Nb2IrPtSi2 [Pmc21], 1 + 1 superlattice / GGA-PBEsol / density of states N(E) averaged over approximately EF ± 0.4 eV 0.485 states/eV per atom / polycrystalline shear modulus in the Voigt-Reuss-Hill approximation 119.7 GPa / Hill-averaged Young's modulus 309.6 GPa / max. Γ phonon freq. (computed cell) 443.1 cm^-1 / Poisson's ratio (Voigt–Reuss–Hill average) 0.294 / polycrystalline longitudinal sound velocity 5.897 km s⁻¹
Fe4InGa [P-3m1], 2 + 2 superlattice / TASK / density of states N(E) averaged over approximately EF ± 0.4 eV 0.338 states/eV per atom / spin polarization near the Fermi level -13.88 % / largest local magnetic moment (spin contribution) 2.713 μB
tetragonal Cd-Ti-Al compound CdTiAl₂ [P4/mmm, no. 123] / GGA-PBEsol / density of states N(E) averaged over approximately EF ± 0.4 eV 0.387 states/eV per atom / polycrystalline shear modulus in the Voigt-Reuss-Hill approximation 69.48 GPa / Hill-averaged Young's modulus 171.1 GPa / stiffness matrix element C11 193.8 GPa / stiffness matrix element C12 71.04 GPa / stiffness matrix element C13 59.20 GPa
cubic Cr-Co compound Cr₂Co [Fd3̄m, no. 227] / LDA+SOC / density of states N(E) averaged over approximately EF ± 0.4 eV 1.129 states/eV per atom
trigonal ordered ZrTaSe₀.₅S₀.₅Te₃ [P3m1, no. 156], 1 + 1 superlattice / rev-vdW-DF2 / density of states N(E) averaged over approximately EF ± 0.4 eV 0.465 states/eV per atom
NbS2 [P63/mmc] / optB86b-vdW / density of states N(E) averaged over approximately EF ± 0.4 eV 0.595 states/eV per atom
tetragonal Bi1 Ni1 Rh1 Sb1 Sr1 [P4/nmm, no. 129], 1 + 1 superlattice / WC / density of states N(E) averaged over approximately EF ± 0.4 eV 0.655 states/eV per atom
orthorhombic ordered Al₀.₅In₀.₅Se [Pmmm, no. 47], 3 + 3 superlattice / r²SCAN / density of states N(E) averaged over approximately EF ± 0.4 eV 0.244 states/eV per atom
NiAs-type AlP / OFR2 / density of states N(E) averaged over approximately EF ± 0.4 eV 0.187 states/eV per atom
tetragonal La-Al-Y-Ag compound LaAlY₂Ag₄ [P4/mmm, no. 123], 1 + 1 superlattice / r²SCAN / density of states N(E) averaged over approximately EF ± 0.4 eV 0.682 states/eV per atom
orthorhombic Cr₂B₃ (chromium boride) [Cmcm, no. 63] / MS-B86bl / density of states N(E) averaged over approximately EF ± 0.4 eV 0.567 states/eV per atom
orthorhombic ordered TiTa₀.₅Nb₀.₅ [Pmm2, no. 25], 1 + 1 superlattice / GGA-PBEsol / density of states N(E) averaged over approximately EF ± 0.4 eV 1.498 states/eV per atom / max. Γ phonon freq. (computed cell) 234.3 cm^-1
orthorhombic ordered BaGa₃Si₀.₅Ge₀.₅ [Aem2, no. 39], 2 + 2 superlattice / BEEF-vdW (remark: doubtful) / density of states N(E) averaged over approximately EF ± 0.4 eV 0.309 states/eV per atom
Mo2RhCu5 [Amm2] / vdW-DF / density of states N(E) averaged over approximately EF ± 0.4 eV 0.848 states/eV per atom
monoclinic ordered Pd₂Al₁.₅Ga₁.₅ [P2/c, no. 13], 2 + 2 superlattice / SOGGA (remark: doubtful) / density of states N(E) averaged over approximately EF ± 0.4 eV 0.268 states/eV per atom
trigonal Ti-Nb-Ni-Cu compound TiNbNi₂Cu₂ [P3̄m1, no. 164] / GGA-PBEsol / density of states N(E) averaged over approximately EF ± 0.4 eV 0.890 states/eV per atom
orthorhombic B3 C2 Gd2 [Cmmm, no. 65] / GGA-PBEsol / density of states N(E) averaged over approximately EF ± 0.4 eV 0.315 states/eV per atom / spin polarization near the Fermi level -5.98 % / largest local magnetic moment (spin contribution) 6.860 μB
rhombohedral Al1 Co1 Ga1 Sc4 Zn1 [R3m, no. 160], 1 + 1 superlattice / BEEF-vdW / density of states N(E) averaged over approximately EF ± 0.4 eV 0.561 states/eV per atom / spin polarization near the Fermi level 8.60 % / largest local magnetic moment (spin contribution) 1.107 μB
orthorhombic Mo-Ir-Pt-Ag compound Mo₄Ir₂PtAg [Pmm2, no. 25] / GGA-PBEsol / density of states N(E) averaged over approximately EF ± 0.4 eV 0.597 states/eV per atom
hexagonal Hf-Zr-In compound HfZr₆In [P6̄m2, no. 187] / r²SCAN / density of states N(E) averaged over approximately EF ± 0.4 eV 0.892 states/eV per atom
trigonal ordered Ta₀.₅Nb₀.₅S₂ [P3m1, no. 156], 2 + 2 superlattice / MGGAC / density of states N(E) averaged over approximately EF ± 0.4 eV 0.548 states/eV per atom
orthorhombic W₂HfVS₈ (tungsten hafnium vanadium sulfide) [Pmm2, no. 25], 1 + 1 superlattice / r2SCAN+rVV10 (remark: doubtful: the average over energy may be far from the value at the Fermi level itself, and can even change the other way) / density of states N(E) averaged over approximately EF ± 0.4 eV 0.459 states/eV per atom
NbMoIr2Co4 [C2], 2 + 2 superlattice / GGA-PBEsol / density of states N(E) averaged over approximately EF ± 0.4 eV 0.842 states/eV per atom / spin polarization near the Fermi level -0.57 % / largest local magnetic moment (spin contribution) 0.373 μB
tetragonal BaNiRuGe₂ (barium nickel ruthenium germanide) [I4̄m2, no. 119] / TM / density of states N(E) averaged over approximately EF ± 0.4 eV 0.399 states/eV per atom
orthorhombic Ta-Co-Ir compound TaCoIr [Pmmm, no. 47], 1 + 1 superlattice / r²SCAN / density of states N(E) averaged over approximately EF ± 0.4 eV 0.566 states/eV per atom
orthorhombic ordered LaAuAl₀.₅In₀.₅Ga₂ [Pmm2, no. 25], 1 + 1 superlattice / LDA+SOC / density of states N(E) averaged over approximately EF ± 0.4 eV 0.317 states/eV per atom
orthorhombic Nb₃Si (niobium silicide) [Pmmn, no. 59] / MS-PBEl / density of states N(E) averaged over approximately EF ± 0.4 eV 0.732 states/eV per atom
tetragonal InSb (indium antimonide) [P4/nmm, no. 129] / HSE / density of states N(E) averaged over approximately EF ± 0.4 eV 0.257 states/eV per atom
trigonal Ag-Au-Sn compound Ag₂AuSn [P3m1, no. 156] / PBEsol+D3(BJ) / density of states N(E) averaged over approximately EF ± 0.4 eV 0.322 states/eV per atom
CoNi4Ir7 [Cmmm] / GGA-PBEsol / density of states N(E) averaged over approximately EF ± 0.4 eV 1.348 states/eV per atom
tetragonal Co-Pt-Al compound Co₂PtAl₃ [P4/mmm, no. 123] / GGA-PBEsol / density of states N(E) averaged over approximately EF ± 0.4 eV 0.405 states/eV per atom / polycrystalline shear modulus in the Voigt-Reuss-Hill approximation 103.7 GPa / Hill-averaged Young's modulus 264.8 GPa / stiffness matrix element C11 363.8 GPa / stiffness matrix element C12 82.76 GPa / stiffness matrix element C13 157.8 GPa
L12 Ni3Ge [Pm-3m] / GGA-PBEsol / density of states N(E) averaged over approximately EF ± 0.4 eV 0.677 states/eV per atom